Calculated properties

r2SCAN ΔSCF gives a Ga atom (neighbours O at 1.82, 1.84, 1.87 and 1.88 Å; nearest metal Zn at 2.81 Å) in underdense amorphous InGaZnO$_{4}$ of density 4.75 g/cm³ (pristine, quenched model 4) (remark: not checked against measurements; a learned potential made the glass) a gallium 2p core-level binding energy minus its mean value in the film without defects of -0.07 eV.